Within r²SCAN, a Ga atom (bonded to 4 O; 3.18 Å from the defect) at interstitial H (charge -1; as H on metal; nearest metals Ga at 1.6 Å, Zn at 2.5 Å, Zn at 2.8 Å, Ga at 3.1 Å and Ga at 3.2 Å) in melt-quenched amorphous InGaZnO₄ (quench rate 270 K/ps) (remark: not checked against measurements; a learned potential made the glass; usually not the lowest form at this charge; without the cell's charged background, about 0.2 eV higher per unit of positive charge; with the core hole its sign may differ) is found to have a Ga 1s binding energy shift in the initial-state approximation, relative to the Ga mean in the pristine film of 0.14 eV and a Ga 1s binding energy shift without final-state effects, relative to the same atom in the absence of the defect of 0.02 eV.
Within ωB97M-V//r2SCAN+rVV10, the reaction O-H* + Ru(EtCp)2 → O-Ru(EtCp)* + EtCpH (Ru(EtCp)2 = bis(ethylcyclopentadienyl)ruthenium) at a full inhibitor layer of pivalic acid (bound by tBuCOOH + OH* → C5H9O2* + H2O; 2.8 per nm²) on amorphous SiO2 with 4.1 OH per nm² (1.45 nm² cell) (remark: not checked against measurements; one patch of a glass that a learned potential made; the slab has a lower form) is found to have a transition-state energy relative to the separated reactants of 2.73 eV, a surface reaction barrier starting from the adsorbed state of 3.54 eV, a ΔE, separated reactants → adsorbed products of 1.94 eV and an overall reaction energy, separated reactants to separated products of 2.02 eV.
A surface O atom (bonded to 2 Al; accepting an H bond from N; 2.4 Å below the adsorbate-free surface's top heavy atom) beside reacted Mo(NMe2)4 (turned into C8H25MoN4 (with H from the slab, on O)) on Al₂O₃ (amorphous, 7.2 surface OH per nm²) (adsorbed at an areal density of 0.90/nm²) was studied in r2SCAN on r2SCAN+rVV10 geometries (remark: one small patch, and a learned potential made the glass; the surface is metastable, as it has a lower form; other products may be lower), where its atoms-in-molecules (AIM) charge on O in the ground state equals -1.62 e and its net Bader charge of the core-ionized oxygen atom, core-hole charge included equals -0.92 e.
the reaction SiF₃CH₃* → CH₃* + SiF₃* on Si-terminated MnP-type RhSi(011) (axes b < a < c) was studied in harmonic transition-state theory on r2SCAN+rVV10//rev-vdW-DF2 (remark: the same calculation in rev-vdW-DF2 missed its lab check on barriers), where its log10(k_1/s⁻¹), forward step, T = 200 °C equals -4.2, its log10(k_1/s⁻¹), forward step, T = 300 °C equals -1.5, its log10(k_1/s⁻¹), forward step, T = 400 °C equals 0.5, its log10 k_b (s⁻¹ per site, unit coverages) at 300 °C equals -9.2 and its log10 of the reactive uptake coefficient per gas-surface collision at T = 300 °C equals -13.8.